First-principles data

low-density a-InGaZnO₄ model with ρ = 5.53 g·cm⁻³, O atom (neighbours Ga at 1.84 Å (which has 4 O), Ga at 1.84 Å (4 O), Zn at 1.93 Å (4 O)), no defects, quench #3, broadening = 1 eV, energy calibrated to expt. ZnO peak by r2SCAN with a full core hole (remark: not checked against measurements; a learned potential made the glass) -> σ_peak (O K-edge absorption, 1st of 4 peaks) 1.08 Mb, cross section at the 2nd of 4 maxima in the O K-edge NEXAFS 0.81 Mb, absolute height of the 3rd of 4 oxygen K-edge absorption peaks 0.53 Mb, oxygen K-edge X-ray absorption cross section at peak 4 of 4 0.45 Mb